First-principles data

MACE-MPA-0 (machine-learned potential) predicts that Au5Cu3Sn8 [#12] (under biaxial strain of +1.5% in the (001) plane, other dimensions fixed) has an elastic strain energy of 4.568 meV/atom and an average of the two in-plane principal stresses (tension taken as positive) of 2.103 GPa.

PBEsol predicts that PdIn3 [#221] (remark: doubtful) has a density of states N(E) averaged over approximately E_F ± 0.2 eV of 0.344 states/eV per atom and an average v_F of 10.89 10⁵ m/s.

HSE06@PBE predicts that MgSnO2 [Pm] has a theoretical bandgap of 1.98 eV.

PBEsol predicts that InGa4P2Sb3 [R3m] (-1.5% biaxial strain in the (0001) plane) has a volume of 25.6 A^3/atom.

PBEsol+U predicts that GdYBi2 [#166] (keeping the GdYSb2 lattice) has a magnetization M of 1.76 μB per atom.

PBEsol gives SrHfCo2Ga10 [#47] a density of states N(E) averaged over approximately E_F ± 0.4 eV of 0.310 states/eV per atom.

PBE gives FeCo3PtNi3 [P4mm] a magnetization M of 1.27 μB per atom.

PBEsol gives Rh6B2Sn5 [#189] a density of states N(E) averaged over approximately E_F ± 0.4 eV of 0.307 states/eV per atom.

MACE-MPA-0 (machine-learned potential) predicts that MnCoPd3Ni3 [#115] (remark: not the ground state) has a VRH shear modulus G of 74.01 GPa, an E_Hill of 193.8 GPa, an elastic constant C11 of 226.9 GPa, an elastic constant C12 of 149.4 GPa, an elastic constant C13 of 134.1 GPa and an elastic constant C33 of 237.5 GPa.

PBEsol gives LuYTa2O8 [#5] an electron band mass of 1.44 mₑ.

PBE gives a nanosheet of WMoS2Te2 (ε_biax = +1% in plane) an elastic strain energy of 2.485 meV/atom and an average in-plane stress σ_2D (+ tensile, − compressive) of 1.321 N/m.

LDA+U predicts that Ca3MnO4 [#12] (under biaxial strain of +1% in the (010) plane, other dimensions fixed) has a magnetization M of 0.62 μB per atom.